- rhombohedral Ge1 Hg1 O3 in R32, no. 155, at 12 GPa: PBEsol ΔV/V -6.194 %
- monoclinic copper thiophosphate in Pm, no. 6: PBE+D3 D(E) averaged from about 0.4 eV below to about 0.4 eV above EF 0.364 states/eV per atom
- rhombohedral Al1 Ga3 O6 in R3, no. 146: MACE-MPA-0 (machine-learned potential) elastic modulus C44 87.28 GPa, ν_VRH 0.294, polycrystalline longitudinal elastic wave velocity vl 7.759 km s⁻¹, S-wave velocity of the polycrystalline material 4.188 km s⁻¹, elastic-constant Debye temperature TD 654.0 K
- SnSiC2 in P3m1, +1.2% biaxial strain in the (0001) plane: PBEsol calculated minimum direct band gap 1.755 eV
- monoclinic Ge1 N8 Si5 in Pm, no. 6, uniaxial [100] strain of -1%: PBE volume per atom 10.9 Å^3/atom
- TiVO4 in P21/c, +1.5% biaxial strain in the (001) plane: LDA a 5.434 Å, b-axis lattice constant 4.596 Å, unit cell dimension c 5.311 Å, mass density 4.536 g/cm3, average nearest-neighbour interatomic distance 1.893 Å, shortest bond length from O to its first coordination sphere 1.885 Å
- tetragonal Ag2 Al1 Ga1 S4 in I-4, no. 82: r²SCAN formation energy per atom -0.79 eV atom⁻¹
- monoclinic Al1 N2 Sc1 in Cm, no. 8, uniaxial [001] strain of +3%: PBE (remark: doubtful) effective mass of electrons 1.59 m_e
- AlGa3N4 in Pm: PET-OMAD-S (machine-learned potential) volume per atom 11.2 Å^3/atom
- tetragonal Hf1 O9 Sr3 Ti2 in P4/mmm, no. 123, +1% (100) biaxial strain, out-of-plane dimension fixed: r²SCAN effective mass of electrons 0.69 m_e
- tetragonal K2 Nb1 Se6 Ta1 in P4/mmm, no. 123: SevenNet-l3i5 (machine-learned potential) Hill shear modulus 17.63 GPa, E_Hill 48.15 GPa, elastic modulus C11 108.8 GPa, elastic modulus C12 35.67 GPa, elastic modulus C13 35.09 GPa, elastic modulus C33 106.4 GPa
- hexagonal molybdenum phosphide: PBEsol formation energy per atom -0.76 eV atom⁻¹